{"formula": "LaIr2B2N", "sg": "I4/mmm", "case": "Rh substituting for Ir, 1 in 10", "xc": "BEEF-vdW", "substitution energy [eV]": -0.04}
{"formula": "tetragonal MgTi₂FeIr₂Ga₂", "sg": "P4̄m2", "case": "neutral Ti_Ga, 32-atom cell", "xc": "PBEsol", "N(E) within ~0.4 eV of EF [states/eV per atom]": 0.443, "spin polarization ratio near the Fermi energy [%]": 30.96, "M_tot per cell [μ_B]": 2.039, "maximum local spin moment [μ_B]": 0.747}
{"formula": "Zr4CrZn3", "sg": "P4/mmm", "case": "(110) surface, 6.9 Å film", "xc": "HSE06", "N(E) within ~0.2 eV of EF [states/eV per atom]": 0.494, "maximum local spin moment [μ_B]": 3.510}
{"formula": "trigonal Ta₂W₄CN₅", "sg": "P3m1", "xc": "HSE06", "N(E) within ~0.4 eV of EF [states/eV per atom]": 0.288}
{"formula": "Sr2Ag3ZnAl4", "sg": "C222", "case": "Au substituting for Ag (4-fold site), 1 in 9", "xc": "r2SCAN+SOC", "remark": "doubtful: it includes the strain energy of another functional's geometry", "substitution energy [eV]": -1.10}
{"formula": "tetragonal Sc₃BC₃", "sg": "P4/mmm", "xc": "HSE06", "N(E) within ~0.4 eV of EF [states/eV per atom]": 0.164}
{"formula": "orthorhombic Li₉Si₂Ge", "sg": "Immm", "xc": "LDA", "enthalpy of formation [eV/atom]": -0.31}
{"formula": "monoclinic CuVO₃(010) surface", "sg": "Cm", "case": "9.4 Å film", "xc": "LDA", "conduction band minimum below the vacuum level [eV]": 5.07}
{"formula": "orthorhombic SrNi₂Zn₃", "sg": "Cmcm", "xc": "TM", "remark": "doubtful: it includes the strain energy of another functional's geometry", "enthalpy of formation [eV/atom]": -0.20}
{"formula": "In3Al6B2C", "sg": "C2/m", "xc": "PBEsol", "θD from the mean sound velocity [K]": 336.8}
{"formula": "hexagonal NbMoRuC(112̄0) surface", "sg": "P6̄m2", "case": "4.5 Å film", "xc": "r²SCAN", "work function φ [eV]": 3.92}
{"formula": "NbSe2Br2", "sg": "C2/m", "case": "P substituting for Se (site 1 of 2), 1 in 20", "xc": "HSE06+D3(BJ)", "computed largest gap near EF [eV]": 1.193, "computed energy gap between occupied and unoccupied states [eV]": 1.193, "M_tot per cell [μ_B]": 1, "maximum local spin moment [μ_B]": 0.380}